Calculated properties

Calculations on the reaction [C2H3O2]* + MoO2(acac)2 → acac* + [C2H3O2]MoO2(acac)* (MoO2(acac)2 = bis(acetylacetonato)dioxomolybdenum) at a full inhibitor layer of acetic acid (bound by AcOH + OH* → C2H3O2* + H2O; 5.4 per nm²), less one molecule per cell, on amorphous Al2O3 with 7.2 OH per nm² (1.11 nm² cell) with rev-vdW-DF2//r2SCAN+rVV10 (remark: not checked against measurements; one patch of a glass that a learned potential made; the reference layer relaxed to a lower form; the slab has a lower form) yield a reaction energy (from the separated reactants to the adsorbed products) of 0.82 eV.
Calculations on the reaction N-H* + Ru(PhEt)(Et-chd) → N-Ru(Et-chd)(PhEt·H)* (Ru(PhEt)(Et-chd) = (1-ethyl-1,4-cyclohexadiene)(ethylbenzene)ruthenium) on amorphous Si3N4 with 4.3 × 10¹⁴ F/cm² and 4.3 × 10¹⁴ NH/cm² (cell footprint 1.16 nm²) with ωB97M-V//r2SCAN+rVV10 (remark: not checked against measurements; its edge-sharing tetrahedra may be unusually reactive; one patch of a glass that a learned potential made; the slab has a lower form) yield a reaction energy (from the separated reactants to the adsorbed products, with the surface annealed) of -0.16 eV.
With r2SCAN+rVV10, we obtain for the reaction Ru(tmm)(CO)3 → RuC7H6O3* (in which the surface's O-H bond parts; Ru(tmm)(CO)3 = tricarbonyl(trimethylenemethane)ruthenium) at a full inhibitor layer of (dimethylamino)trimethylsilane (bound by SiMe3(NMe2) + H* → SiC3H9* + C2H7N; 2.8 per nm²), less one molecule per cell, on OH-terminated wurtzite ZnO(0001) with a bridging hydroxyl density of 5.6 nm⁻² (cell footprint 1.44 nm²) (remark: not checked against measurements; other bonds change too; the polar slab has an unscreened field) a reaction energy (from the separated reactants to the adsorbed products) of -1.21 eV.
Calculations on the reaction MoCl5 → MoCl4* + Cl* at a full inhibitor layer of butanoic acid (bound by nPrCOOH → C4H7O2* + ½ H2; 5.6 per nm²) on TiN(100) (clean surface) (cell footprint 1.78 nm²) with optB88-vdW//r2SCAN+rVV10 (remark: not checked against measurements; a product has no bond to the surface, and might desorb) yield a reaction energy (from the separated reactants to the adsorbed products) of 0.33 eV.
Calculations on the reaction O-[C3H9Si]* + ZrCp(NMe2)3 → O-Zr(C5H5)(NMe2)2* + [C3H9Si]NMe2 (ZrCp(NMe2)3 = (cyclopentadienyl)tris(dimethylamido)zirconium) at a full inhibitor layer of (dimethylamino)trimethylsilane (bound by SiMe3(NMe2) + H* → SiC3H9* + C2H7N; 2.8 per nm²), less one molecule per cell, on amorphous SiO2 with 4.1 OH/nm² (cell footprint 1.45 nm²) with optB88-vdW//r2SCAN+rVV10 (remark: not checked against measurements; a spectator ligand has slipped on or left its metal; one patch of a glass that a learned potential made; the slab has a lower form) yield a reaction energy (from the separated reactants to the adsorbed products) of -0.12 eV.
Calculations on the reaction MoO2Cl2 → MoO2Cl* + Cl* at a full inhibitor layer of butanethiol (bound by BuSH → C4H9S* + ½ H2; 6.5 per nm²) on NiAl(110) (clean surface) (cell footprint 0.92 nm²) with optB88-vdW//r2SCAN+rVV10 (remark: not checked against measurements; a product has no bond to the surface, and might desorb; includes a rearrangement of the surface; the inhibitors move aside, over an unknown barrier) yield a reaction energy (from the separated reactants to the adsorbed products) of -1.02 eV.
With optB88-vdW//r2SCAN+rVV10, we obtain for the reaction CoCp2 → C10H9Co* + H* (by C-H scission; CoCp2 = bis(cyclopentadienyl)cobalt) on bare W(110) (1.13 nm² cell) (remark: not checked against measurements) a reaction energy (from the separated reactants to the adsorbed products) of -4.21 eV.
With optB88-vdW//r2SCAN+rVV10, we obtain for the reaction O-H* + MoCl5 → O-MoCl4* + HCl at a full inhibitor layer of acetic acid (bound by AcOH + OH* → C2H3O2* + H2O; 3.4 per nm²) on amorphous WO3 with 4.1 OH/nm² (model of the native oxide on W) (cell footprint 1.46 nm²) (remark: not checked against measurements; a product has no bond to the surface, and might desorb; a surface atom is drawn up, over an unknown barrier; may be too low, as electrons probably enter the slab's coarsely sampled conduction band; one patch of a glass that a learned potential made) a reaction energy (from the separated reactants to the adsorbed products) of -1.01 eV and a reaction energy (from the separated reactants to the separated products) of -0.61 eV.
Calculations on the reaction N-H* + Hf(NMe2)4 → N-Hf(NMe2)3* + HNMe2 (Hf(NMe2)4 = tetrakis(dimethylamido)hafnium) at a full inhibitor layer of butanethiol (bound by BuSH + NH2* → C4H9S* + NH3; 3.4 per nm²), less one molecule per cell, on Si(100)-(2×1), with one NH2 and one H on each dimer, and every NH2 on the same side of the row (1.18 nm² cell) with optB88-vdW//r2SCAN+rVV10 (remark: not checked against measurements) yield a reaction energy (from the separated reactants to the adsorbed products) of -0.60 eV.
Calculations on the reaction [C6H6N]* + Ru(EtCp)(dmpd) → dmpd* + [C6H6N]Ru(EtCp) (Ru(EtCp)(dmpd) = (2,4-dimethylpentadienyl)(ethylcyclopentadienyl)ruthenium) at a full inhibitor layer of aniline (bound by aniline → C6H6N* + ½ H2; 5.4 per nm²), less one molecule per cell, on Cu(111) (clean surface) (cell footprint 1.48 nm²) with rev-vdW-DF2//r2SCAN+rVV10 (remark: not checked against measurements; a surface atom is drawn up, over an unknown barrier) yield a reaction energy (from the separated reactants to the separated products) of 4.00 eV.
Calculations on the reaction [C4H9S]* + Ru(tmm)(CO)3 → [C4H9S]Ru(tmm)(CO)2* + CO (Ru(tmm)(CO)3 = tricarbonyl(trimethylenemethane)ruthenium) at a full inhibitor layer of butanethiol (bound by BuSH → C4H9S* + H*; 0.8 per nm²) on clean, unfunctionalized surface of amorphous HfO2 (cell footprint 1.19 nm²) with rev-vdW-DF2//r2SCAN+rVV10 (remark: not checked against measurements; one patch of a glass that a learned potential made) yield a reaction energy (from the separated reactants to the adsorbed products) of -0.18 eV and a reaction energy (from the separated reactants to the separated products) of 0.04 eV.
With rev-vdW-DF2//r2SCAN+rVV10, we obtain for the reaction HfCp(NMe2)3 → C11H22HfN3* + H* (by C-H scission; HfCp(NMe2)3 = (cyclopentadienyl)tris(dimethylamido)hafnium) at a full inhibitor layer of butyl(dimethylamino)dimethylsilane (bound by SiMe2(nBu)(NMe2) → SiC8H20N* + ½ H2; 1.9 per nm²), less one molecule per cell, on Ru(0001) (clean surface) (cell footprint 1.57 nm²) (remark: not checked against measurements; the inhibitors move aside, over an unknown barrier) a reaction energy (from the separated reactants to the adsorbed products) of -1.83 eV.
With HSE06-D3(BJ)//r2SCAN+rVV10, we obtain for the reaction AsH3 → AsH2* + H* on Ge(100)-(2×1):H with one H per dimer atom (cell footprint 1.28 nm²) (remark: not checked against measurements) a reaction energy (from the separated reactants to the adsorbed products) of 0.24 eV.
With r2SCAN+rVV10, we obtain for the reaction Si-H* + Si3H8 → Si-SiH(SiH3)2* + H2 on Si0.5Ge0.5(100)-(2×1), with one H on each dimer atom (1.22 nm² cell) (remark: not checked against measurements; one random arrangement of the alloy) a reaction energy (from the separated reactants to the adsorbed products) of -0.54 eV, a reaction energy (from the separated reactants to the separated products) of -0.49 eV and a desorption energy of the gaseous product of 0.05 eV.
With r2SCAN+rVV10, we obtain for the reaction [C4H7O]* + MoF6 → F* + [C4H7O]MoF5* at a full inhibitor layer of butanal (bound by butanal → C4H7O* + ½ H2; 5.9 per nm²), less one molecule per cell, on Mo(110) (clean surface) (cell footprint 1.54 nm²) (remark: not checked against measurements) a reaction energy (from the separated reactants to the adsorbed products) of -1.76 eV.
Calculations on the reaction O-H* + Hf(NEtMe)4 → O-Hf(NEtMe)3* + HNEtMe (Hf(NEtMe)4 = tetrakis(ethylmethylamido)hafnium) on amorphous InGaZnO4 with 6.9 OH per nm² (2.33 nm² cell) with optB88-vdW//r2SCAN+rVV10 (remark: not checked against measurements; one patch of a glass that a learned potential made; the slab has a lower form) yield a reaction energy (from the separated reactants to the separated products, with the surface annealed) of -2.87 eV.
With RPBE//r2SCAN+rVV10, we obtain for the reaction C4H9S* → C4H9* + S* at a full inhibitor layer of butanethiol (bound by BuSH → C4H9S* + H*; 4.4 per nm²) on adsorbate-free (010) face of NiSi (Miller indices referred to the Pnma cell with b shortest) (cell footprint 1.13 nm²) (remark: r2SCAN+rVV10 missed its lab check on layers' densities and losses; the products may lie far above their lowest places; the slab has a lower form) a reaction energy (to the adsorbed products) of 0.26 eV.
With HSE06-D3(BJ)//r2SCAN+rVV10, we obtain for the reaction O-H* + Mo(PhEt)2 → O-Mo(PhEt)(PhEt·H)* (Mo(PhEt)2 = bis(ethylbenzene)molybdenum) on wurtzite-type CoO(0001) surface with a bridging OH coverage of 5.7 nm⁻² (model of the native oxide of Co) (cell footprint 1.40 nm²) (remark: not checked against measurements) a reaction energy (from the separated reactants to the adsorbed products) of 0.19 eV.
Calculations on the reaction [C4H9O3P]H* + Hf(NMe2)4 → [C4H9O3P]Hf(NMe2)3* + HNMe2 (Hf(NMe2)4 = tetrakis(dimethylamido)hafnium) at a full inhibitor layer of butylphosphonic acid (bound by BuPO3H2 + OH* → PC4H10O3* + H2O; 3.4 per nm²), less one molecule per cell, on a-MoO3 with 4.1 OH/nm² (Mo native oxide model) (cell footprint 1.46 nm²) with r2SCAN+rVV10 (remark: not checked against measurements; may be too low, as electrons probably enter the slab's coarsely sampled conduction band; one patch of a glass that a learned potential made; the reference layer relaxed to a lower form) yield a reaction energy (from the separated reactants to the adsorbed products) of -3.40 eV.
With optB88-vdW//r2SCAN+rVV10, we obtain for the reaction Mo(NtBu)2(NMe2)2 → Mo(NtBu)2(NMe2)* + NMe2* (Mo(NtBu)2(NMe2)2 = bis(tert-butylimido)bis(dimethylamido)molybdenum) on Co(0001) (clean surface) (cell footprint 1.47 nm²) (remark: not checked against measurements) a reaction energy (from the separated reactants to the adsorbed products) of -3.21 eV.